| formula | symmetry | theory | result |
|---|---|---|---|
| ordered Mg₀.₇₅Cd₀.₂₅At₂ | I4̄2m | r²SCAN+D3(BJ) | ω_max(Γ) of the simulation cell 292.8 cm-1; ΔH_mix relative to MgAt₂ (P42/nmc) and CdAt₂ (P42/nmc) 0.375 meV/atom |
| Ga₂TeSe₂ | Cm | PET-OMAD-S+D3(BJ) (machine-learned potential) | ω_max(Γ) of the simulation cell 287.9 cm-1 |